With Boltzmann equation in the hybrid HSE06, we obtain for CuO5Zn4 (I-4) (temperature: 300) a mean width of the phonons, as a share of their frequency, at 300 K by the Boltzmann equation in HSE06 of 3.40 % and a share of the lattice thermal conductivity that is tunnelling between modes at 300 K by the Boltzmann equation in HSE06 of 9.00 %.
With Boltzmann equation in the hybrid HSE06, we obtain for O6TaV2 (P41) (temperature: 300) a mean width of the phonons, as a share of their frequency, at 300 K by the Boltzmann equation in HSE06 of 2.58 %.
With Boltzmann equation in the hybrid HSE06, we obtain for FeIrSb5Te (C2/m) (temperature: 300, grain: 50) a mean width of the phonons, as a share of their frequency, at 300 K by the Boltzmann equation in HSE06 of 0.30 % and a share of the lattice thermal conductivity that is tunnelling between modes at 300 K by the Boltzmann equation in HSE06 of 0.58 %.
With Boltzmann equation in the hybrid HSE06, we obtain for Mg3O4V (Pm-3m) (temperature: 300) a mean width of the phonons, as a share of their frequency, at 300 K by the Boltzmann equation in HSE06 of 0.73 % and a share of the lattice thermal conductivity that is tunnelling between modes at 300 K by the Boltzmann equation in HSE06 of 1.38 %.
With Boltzmann equation in the hybrid HSE06, we obtain for NiO3Pt (R3c) (temperature: 300) a mean width of the phonons, as a share of their frequency, at 300 K by the Boltzmann equation in HSE06 of 0.73 % and a share of the lattice thermal conductivity that is tunnelling between modes at 300 K by the Boltzmann equation in HSE06 of 0.52 %.
With Boltzmann equation in the hybrid HSE06, we obtain for B2IrO6V (R-3) (temperature: 300, grain: 50) a mean width of the phonons, as a share of their frequency, at 300 K by the Boltzmann equation in HSE06 of 0.48 % and a share of the lattice thermal conductivity that is tunnelling between modes at 300 K by the Boltzmann equation in HSE06 of 0.51 %.
Calculations on HfAs2S2 (R-3m) (temperature: 300) with Boltzmann equation in the hybrid HSE06+D3 yield a mean width of the phonons, as a share of their frequency, at 300 K by the Boltzmann equation in HSE06 of 2.20 % and a share of the lattice thermal conductivity that is tunnelling between modes at 300 K by the Boltzmann equation in HSE06 of 0.00 %.